Calculated properties

Within G0W0@ωB97X-D3(BJ)//ωB97X-D3(BJ), gaseous SnMe3(OPh) (name: trimethyl(phenoxo)tin) (remark: not checked against measurements) is found to have a binding energy of occupied level 8 (counted from the highest, with levels of like energy grouped) of 13.4 eV, a binding energy of occupied level 9 (counted from the highest, with levels of like energy grouped) of 14.1 eV, a binding energy of occupied level 10 (counted from the highest, with levels of like energy grouped) of 14.2 eV, a binding energy of occupied level 11 (counted from the highest, with levels of like energy grouped) of 14.5 eV, a binding energy of occupied level 12 (counted from the highest, with levels of like energy grouped) of 14.8 eV and a binding energy of occupied level 13 (counted from the highest, with levels of like energy grouped) of 15.2 eV. Within G0W0@ωB97X-D3(BJ)//ωB97X-D3(BJ), gaseous SnMe3(O2CH) (name: (formato)trimethyltin) (remark: not checked against measurements) is found to have a binding energy of occupied level 8 (counted from the highest, with levels of like energy grouped) of 14.9 eV, a binding energy of occupied level 9 (counted from the highest, with levels of like energy grouped) of 15.0 eV, a binding energy of occupied level 10 (counted from the highest, with levels of like energy grouped) of 16.1 eV, a binding energy of occupied level 11 (counted from the highest, with levels of like energy grouped) of 16.8 eV, a binding energy of occupied level 12 (counted from the highest, with levels of like energy grouped) of 20.1 eV and a binding energy of occupied level 13 (counted from the highest, with levels of like energy grouped) of 22.2 eV. gaseous Ga(OH)(Me-amd)2 (name: bis(N,N'-dimethylacetamidinato)(hydroxo)gallium) was studied in G0W0@ωB97X-D3(BJ)//ωB97X-D3(BJ) (remark: not checked against measurements), where its binding energy of occupied level 8 (counted from the highest, with levels of like energy grouped) equals 12.3 eV, its binding energy of occupied level 9 (counted from the highest, with levels of like energy grouped) equals 13.5 eV, its binding energy of occupied level 10 (counted from the highest, with levels of like energy grouped) equals 14.0 eV, its binding energy of occupied level 11 (counted from the highest, with levels of like energy grouped) equals 14.3 eV, its binding energy of occupied level 12 (counted from the highest, with levels of like energy grouped) equals 14.4 eV and its binding energy of occupied level 13 (counted from the highest, with levels of like energy grouped) equals 14.6 eV. gaseous AlFBr2 (name: dibromofluoroaluminium) was studied in G0W0@ωB97X-D3(BJ)//ωB97X-D3(BJ) (remark: not checked against measurements), where its binding energy of occupied level 8 (counted from the highest, with levels of like energy grouped) equals 24.7 eV and its binding energy of occupied level 9 (counted from the highest, with levels of like energy grouped) equals 36.7 eV.